Computed values

We ran binary-encounter-Bethe (BEB) theory on Hartree-Fock orbitals with an ωB97M-V threshold on gaseous GeEt4 (name: tetraethylgermane) (remark: not checked against measurements) and found that its Maxwellian electron-impact ionization rate coefficient at Te = 2 eV is 7.1e-16 m³/s, its Maxwellian electron-impact ionization rate coefficient at Te = 3 eV is 5.4e-15 m³/s, its Maxwellian electron-impact ionization rate coefficient at Te = 5 eV is 3.5e-14 m³/s and its Maxwellian electron-impact ionization rate coefficient at Te = 10 eV is 1.8e-13 m³/s.

We ran binary-encounter-Bethe (BEB) theory on Hartree-Fock orbitals with an ωB97M-V threshold on gaseous SiO (name: silicon monoxide) (remark: not checked against measurements) and found that its Maxwellian electron-impact ionization rate coefficient at Te = 2 eV is 7.7e-17 m³/s, its Maxwellian electron-impact ionization rate coefficient at Te = 3 eV is 7.8e-16 m³/s, its Maxwellian electron-impact ionization rate coefficient at Te = 5 eV is 5.7e-15 m³/s and its Maxwellian electron-impact ionization rate coefficient at Te = 10 eV is 3.1e-14 m³/s.

When gaseous SbCl2(NCO) (name: dichloro(isocyanato)antimony) is calculated with binary-encounter-Bethe (BEB) theory on Hartree-Fock orbitals with an ωB97M-V threshold (remark: not checked against measurements), the Maxwellian electron-impact ionization rate coefficient at Te = 2 eV is 1.9e-16 m³/s, the Maxwellian electron-impact ionization rate coefficient at Te = 3 eV is 1.9e-15 m³/s, the Maxwellian electron-impact ionization rate coefficient at Te = 5 eV is 1.5e-14 m³/s and the Maxwellian electron-impact ionization rate coefficient at Te = 10 eV is 8.6e-14 m³/s.

When gaseous CNMe (name: methyl isocyanide) is calculated with binary-encounter-Bethe (BEB) theory on Hartree-Fock orbitals with an ωB97M-V threshold (remark: not checked against measurements), the Maxwellian electron-impact ionization rate coefficient at Te = 2 eV is 7.2e-17 m³/s, the Maxwellian electron-impact ionization rate coefficient at Te = 3 eV is 7.6e-16 m³/s, the Maxwellian electron-impact ionization rate coefficient at Te = 5 eV is 6e-15 m³/s and the Maxwellian electron-impact ionization rate coefficient at Te = 10 eV is 3.6e-14 m³/s.